Computed values

crystal, space group, case, functional, result, observed
SrNi2Cd, "Pmma, No. 51", -, r2SCAN, heat of formation -0.1 eV/atom, -
Mg18Zn8WO27, "R-3m, No. 166", -, r2SCAN, atomic volume 10 Å^3/atom, -
Cu24P7NSe16S16, "Cm, No. 8", -, HSEsol, heat of formation -0.3 eV/atom, -
KTl(CN)4, I41/a, -, a fit to the RPA's screening (on r2SCAN's bands), screening parameter μ 1.27 Å⁻¹, -
bcc Y, Im-3m, no spin, r2SCAN+rVV10, calculated bandgap 0.0 eV, "Y (phase not stated): band gap 0 eV (metallic, no gap)"
Ti8O13, "R-3, No. 148", -, r2SCAN, shear modulus 83 GPa; elastic modulus 215 GPa, -
Nb2Te, "C2/m, No. 12", -, r2SCAN+D4, bulk elastic modulus 48 GPa, -
CuAg, "P4/mmm, No. 123", -, r2SCAN, bulk elastic modulus 127 GPa, -
L10-ordered MnGa(101), -, -, r2SCAN, vacuum work function 4.5 eV, -
Zr6O(001), "P222_1, No. 17", -, r2SCAN, vacuum work function 4.1 eV, -
MnCoP(101), "Pnma, No. 62", -, r2SCAN, surface formation energy 1.8 J/m2, -
Ca2BiO2(PO4), "Cmc2_1, No. 36", -, r2SCAN, clamped-ion permittivity ε∞ computed with the r2SCAN functional 3.38, -
Fe5Co6Al, Immm, (123) surface, RPBE, surface formation energy 2.1 J/m2, -
SrPbGeO5, "P-1, No. 2", -, r2SCAN, heat of formation -2.0 eV/atom, -
Sr4NiZn3, "Pmm2, No. 25", -, r2SCAN+rVV10, net magnetization 0.0 Bohr magnetons per atom, -
Sr2CuO4, "I4/mmm, No. 139", -, r2SCAN, shear modulus 67 GPa; elastic modulus 170 GPa, -
Ba3As4(100), "Fdd2, No. 43", -, r2SCAN+rVV10, surface formation energy 0.6 J/m2, -
CaB2C2, "I4/mcm, No. 140", -, HSE06+D3, heat of formation -0.4 eV/atom, -
Rb6PdSn2, "R-3m, No. 166", -, r2SCAN, net magnetization 0.0 Bohr magnetons per atom, -
Cu16CoMo7O32, "P1, No. 1", -, r2SCAN, heat of formation -1.3 eV/atom, -
MgHgZn2Se4(102), "I-42m, No. 121", -, r2SCAN+rVV10, surface formation energy 0.5 J/m2, -
Ca5DyFeTi5Si6O30, "P1, No. 1", -, r2SCAN+U, heat of formation -3.3 eV/atom, -
WZ InAs, -, -, G0W0 from r2SCAN (with r2SCAN's spin-orbit coupling added), smallest direct bandgap in single-shot GW (G₀W₀) with spin–orbit effects 0.52 eV; calculated difference between the direct and fundamental band gaps (G0W0+SOC) 0.00 eV, -
YFe4Ge2, "Pnnm, No. 58", -, r2SCAN+rVV10, net magnetization 1.4 Bohr magnetons per atom, -